First-principles data

When GeSSe (space group Pmm2) is calculated with optB88-vdW (remark: doubtful: it relaxed to a cell whose proportions differ from the given one's by over 8%), the lowest zone-center optical phonon frequency (negative if imaginary) is 73.62 1/cm. We ran SevenNet-l3i5 (machine-learned potential) on GdRuO4 (space group No. 14) (remark: not the ground state) and found that its lowest zone-center optical phonon frequency (negative if imaginary) is 42.07 1/cm. We ran rVV10 on YPSe4 (space group No. 2) and found that its lowest zone-center optical phonon frequency (negative if imaginary) is 50.51 1/cm. We ran PET-OMAD-S (machine-learned potential) on La2PtSn2 (space group No. 12) and found that its lowest zone-center optical phonon frequency (negative if imaginary) is 45.36 1/cm. When La3Ni3Ge2 (space group No. 63) is calculated with GGA-PBEsol, the lowest zone-center optical phonon frequency (negative if imaginary) is 28.17 1/cm. When RbCuCl3 (space group I4/mmm) is calculated with MACE-MPA-0 (machine-learned potential), the lowest zone-center optical phonon frequency (negative if imaginary) is 29.20 1/cm. When BaLaZn2Si2 (space group No. 164) is calculated with MACE-MPA-0 (machine-learned potential), the lowest zone-center optical phonon frequency (negative if imaginary) is 71.31 1/cm. We ran GGA-PBEsol on La2Pd6In (space group No. 164) and found that its lowest zone-center optical phonon frequency (negative if imaginary) is 74.75 1/cm. When Cu2TiTe3 (space group No. 11) is calculated with rVV10, the lowest zone-center optical phonon frequency (negative if imaginary) is 44.03 1/cm. We ran GGA-PBEsol on Zr2TiNb2N5 (space group No. 107) and found that its lowest zone-center optical phonon frequency (negative if imaginary) is 100.9 1/cm. We ran PET-OMat-S (machine-learned potential) on NbFeIrAl (space group F-43m) and found that its lowest zone-center optical phonon frequency (negative if imaginary) is 171.2 1/cm. We ran PET-OMat-S (machine-learned potential) on VIr8Ni2 (space group No. 12) and found that its lowest zone-center optical phonon frequency (negative if imaginary) is 100.8 1/cm. When ScPd4Au3 (space group No. 139) is calculated with GGA-PBEsol, the lowest zone-center optical phonon frequency (negative if imaginary) is 87.45 1/cm. When Cu2CdSiS2Te2 (space group No. 42) is calculated with PET-OMat-S (machine-learned potential), the lowest zone-center optical phonon frequency (negative if imaginary) is 36.04 1/cm. When Y3NiSn5 (space group P-62m) is calculated with MACE-MPA-0 (machine-learned potential), the lowest zone-center optical phonon frequency (negative if imaginary) is 65.68 1/cm. We ran MACE-MPA-0 (machine-learned potential) on BaCoNiP2 (space group I-4m2) and found that its lowest zone-center optical phonon frequency (negative if imaginary) is 95.52 1/cm.